compound  symmetry  case  theory  remark  result
amorphous InGaZnO4 quenched at 270 K/ps  -  O atom (neighbours Zn at 1.93 Å (which has 3 O), Zn at 2.02 Å (4 O), In at 2.10 Å (5 O), In at 2.25 Å (6 O); 2.25 Å from the defect) at an O vacancy (charge +2; the missing O was bonded to 1 In and 3 Zn; nearest metals Zn at 1.9 Å, Zn at 2.1 Å, In at 2.6 Å, Zn at 2.9 Å and Ga at 3.3 Å), 1 eV broadening, energies calibrated against the measured ZnO peak  r²SCAN with half a core hole  not checked against measurements; a learned potential made the glass; includes a lasting rearrangement of the glass  O K-edge XAS peak cross-section (1st of 5 peaks) 1.00 Mb; σ_peak (O K-edge, 2nd of 5 peaks) 0.93 Mb; oxygen K-edge X-ray absorption cross section at peak 3 of 5 1.03 Mb; σ_abs at the 4th of 5 O K-edge maxima 0.72 Mb; σ_abs at the 5th of 5 O K-edge maxima 0.58 Mb
aqueous hydrolysis of GeH3-OH at the Ge–O linkage  -  associative pathway in pure water, 3 extra explicit H2O  DLPNO-CCSD(T)/CBS//B3LYP-D4 plus ωB97M-V/SMD solvation  this method missed its lab check  effective activation Gibbs energy at 25 °C (maximum rise above the lowest preceding minimum, reactants included) 114.7 kJ/mol; log₁₀(k_TST/s⁻¹) per bond (pure H₂O, 25 °C) -7.3
bixbyite Y2O3  -  Ca–N complex (Ca_Y–N_O), charge -1, spin 1/2, on the Y site with 6 O at a mean 2.28 Å, about C1 symmetry, nucleus: O with 4 Y at 2.26 to 2.31 Å, 3.0 Å from the atom with the most spin  HSE06  -  isotropic part of the ¹⁷O hyperfine tensor -10.3 MHz; anisotropic ¹⁷O hyperfine coupling constant b (A∥ = a + 2b) -4.80 MHz; Voronoi spin population of the atom 0.028 electrons; site-projected net spin of s character (PAW sphere) 0.001 electrons; integrated p spin density inside the atomic PAW sphere 0.024 electrons
the reaction Rh(acac)(cod)* + O* → Rh(CH3C(O)CHC(CH2)O)(cod)* + OH* on Rh(111) precovered with 5.1 O per nm²  -  1.57 nm² cell, acac: acetylacetonate, cod: 1,5-cyclooctadiene  RPBE//rev-vdW-DF2  -  activation energy relative to the separately adsorbed reactants 0.72 eV
an extra Ir atom in amorphous GeSe  -  charge 0, mean over cells' lowest sites  HSE06 on r²SCAN geometries  not checked against measurements; a learned potential made the glass; charge or spin leaves the guest in some cells; an electronic state is unsure  solution energy relative to an isolated Ir atom -7.23 eV
HfO2/SiO2 bilayer on (001)-oriented Si0.75Ge0.25 epitaxially strained to the Si lattice  -  Si atom (bonded to 2 O at 1.62 to 1.63 Å and 2 Ge at 2.36 Å; bonded to the added O; 0.4 Å into the Si0.75Ge0.25 from the Si0.75Ge0.25/SiO2 interface at the channel's lower face) at a Si dangling bond (backed by two Ge and one O) with added OH (charge 0; 0.4 Å into the amorphous SiO2 from the Si0.75Ge0.25/SiO2 interface at the channel's lower face) in a stack  PBEsol ΔSCF on HSE06 geometries  atoms' shifts narrowly missed their lab check; one small model of the interface; the alloy is an ordered stand-in; the frozen core made Si's shifts 12% too large in test molecules  Si 2p CLS vs. the same atom with the defect absent 0.45 eV; initial-state contribution to the Si 2p core-level shift relative to the same atom without the defect 0.30 eV; contribution of final-state screening to the silicon 2p XPS shift compared with the same atom without the defect 0.15 eV
O vacancy near the HfO2/SiO2/Si0.5Ge0.5(001) interface (Si0.5Ge0.5 strained to Si)  -  1.1 Å into the amorphous SiO2 from interface 1, the upper (001) face of Si0.5Ge0.5 against SiO2, total charge 0, reaction: Si-Si + H2O → Si-OH + H-Si  r²SCAN + transition-state theory with a kT/h prefactor  one path at one site in one model; may include a change elsewhere in the stack; not checked against measurements  log10 of the zero-point-energy-corrected forward reaction frequency in Hz (s⁻¹) at 125 °C 7.0; log10 of the zero-point-energy-corrected forward reaction frequency in Hz (s⁻¹) at 400 °C 9.6; log10 of the ZPE-corrected reverse rate constant in s⁻¹ at 125 °C -22.1; log10 of the ZPE-corrected reverse rate constant in s⁻¹ at 400 °C -7.5
Si(111):H (1 H per top Si)  -  etch step (*Si)GeH(OH)2 + H(g) → *Si• + GeH2(OH)2(g) (H• breaking the last Ge-Si back bond, from the Ge side), simulation cell of 1.15 nm²  HSE06-D3(BJ)//r²SCAN+rVV10 with a CCSD(T) cluster correction  not checked against measurements  energy of reaction for infinitely separated reactants and products -0.71 eV; energy of reaction from infinitely separated reactants to surface-bound products prior to desorption -0.96 eV; E_des of the gaseous product 0.25 eV
(OH + H)/AlN(10-10) (one Al-OH bond per top Al, one N-H bond per top N)  -  surface O atom (bonded to Al, and to Si of the adsorbate; level with the adsorbate-free surface's top heavy atom) beside the adsorbed product of the step O-H* + Si2Cl6 → O-Si(SiCl3)Cl2* + HCl (SiCl3 = trichlorosilyl), θ = 1.08 nm⁻²  r²SCAN ΔSCF on r²SCAN+rVV10 geometries  its lab check passed, but had no case like this; the surface is metastable, as it has a lower form; the product may have lower forms  O 1s binding energy (referenced to the vacuum level of the adsorbate-free surface, calibrated to one measured line) 536.41 eV
MgO  -  Ga–N complex (Ga_Mg–N_O), lowest-energy configuration for each charge state  HSE06  the supercell may bias an open shell's anisotropy; not checked against measurements  lowest principal value of the elastic dipole tensor for q = +1, EF = E_VBM (positive = expansive) -0.5 eV; P2 (principal elastic dipole components ordered P1 ≤ P2 ≤ P3, positive = expansive), q = +1, EF = E_VBM 1.3 eV; maximum eigenvalue of the elastic dipole tensor Pij for q = +1 and EF = E_VBM (positive = expansive) 5.9 eV
monoclinic HfO2  P2_1/c  Ag substituting for Hf (Ag_Hf), charge +2, spin 1/2, about C1 symmetry, nucleus: O with 1 Ag at 2.07 Å and 3 Hf at 2.17 to 2.36 Å, 2.71 Å from the atom with the most spin  HSE06  -  integrated p spin density inside the atomic PAW sphere 0.030 electrons
saturated GaN(10-10) with one Ga–NH2 bond per topmost Ga and one N–H bond per topmost N  -  band of the N-H stretch of hydrogen-bonded NH bonded to Ga and Hf (one mode per cell) at the reacting site after the step N-H* + HfCl4 → N-HfCl3* + HCl, in-plane cell area of 1.0 nm²  rev-vdW-DF2  the product may have lower forms  mean length of the bonds involved in the stretch 1.041 Å